Simulation summary

1. (001)-oriented SrRuO$_{3}$/P4mm-PbTiO$_{3}$/SrRuO$_{3}$ heterostructure with SrO-terminated electrodes under short-circuit boundary conditions, 17 cation planes thick, ending in TiO2, at -1% biaxial strain, cubic perovskite SrRuO3 strained to fit the film, abrupt single-domain model, at the interface that the polarization points away from: r2SCAN+rVV10 (remark: not checked against measurements) areal density of contacts between titanium in the film and strontium in the electrode 27.1 per nm², closest Ti(film)···Sr(electrode) contact 3.36 Å, mean contact distance between the film's titanium and the electrode's strontium atoms 3.36 Å, areal density of contacts between lead in the film and strontium in the electrode 6.8 per nm², closest Pb(film)···Sr(electrode) contact 4.05 Å, mean contact distance between the film's lead and the electrode's strontium atoms 4.05 Å